Simulation summary

Crystal, System, Method, Remark, Cell parameter a [angstrom], Lattice parameter c [angstrom]
"Ca/Si co-substituted AlN in the layered hexagonal phase, kept flat, with cation-site fractions of 8.33% and 8.33%, respectively", "cell and ions relaxed to zero stress, single Al40Ca4Si4N48 SQS cell", r²SCAN+rVV10, not checked against measurements, 3.340, 4.181